Task: estimate the GGA-PBEsol result for MgSc2O4 (Imma).
Answer: GH 62.98 GPa, isotropic Young's modulus in the Voigt–Reuss–Hill (VRH) scheme 167.0 GPa, VRH Poisson's ratio 0.326, polycrystalline longitudinal sound velocity 8.208 km s⁻¹ and polycrystalline transverse sound velocity 4.170 km s⁻¹

Q: What does r2SCAN+rVV10 give for Pb2SBr2 (R-3m)?
A: The calculated direct band gap is 1.730 eV.

Q: What does SevenNet-0 (machine-learned potential) give for CuNi4AlP (P4/mmm) (remark: without LO-TO splitting)?
A: The highest phonon wavenumber at q = 0 (without LO–TO splitting) is 310 cm⁻¹.

Task: estimate the HSE result for pyrite-type ZnO2 (under biaxial strain of +2% in the (001) plane).
Answer: atomic volume 10 Å^3/atom

Task: estimate the r²SCAN result for RhNiAl2 (Cm).
Answer: λep 0.264 and mean free path of electrons at 300 K 11.45 nm

Task: estimate the MACE-MPA-0 (machine-learned potential) result for V3TiC4 (Cmmm).
Answer: GH 193.2 GPa, isotropic Young's modulus in the Voigt–Reuss–Hill (VRH) scheme 484.0 GPa, VRH Poisson's ratio 0.252, polycrystalline longitudinal sound velocity 10.21 km s⁻¹, polycrystalline transverse sound velocity 5.875 km s⁻¹ and Debye temperature derived from elastic moduli 926.2 K

Q: What does r²SCAN give for LiTaN2 (I-42d)?
A: The CBM effective mass is 0.51 mₑ.

Q: What does rMS-RPBEl give for Sc4Au3In (R-3m)?
A: The density of states within about 0.2 eV of the Fermi energy is 0.656 states/eV per atom.

Task: estimate the LDA result for Zn3SSe2 (I-4m2).
Answer: formation energy -0.8 eV per atom

Q: What does r²SCAN give for Cu3AsS4 (Pmn2_1) (under biaxial strain of +1% in the (100) plane) (remark: without LO-TO splitting)?
A: The highest phonon wavenumber at q = 0 (without LO–TO splitting) is 342 cm⁻¹.

Q: What does GGA-PBEsol give for GaBr2I (P6_3/mmc)?
A: The formation energy is -0.4 eV per atom.

Q: What does LDA give for CuZr2 (C2/m) (at 5 GPa)?
A: The density of states within about 0.2 eV of the Fermi energy is 0.979 states/eV per atom.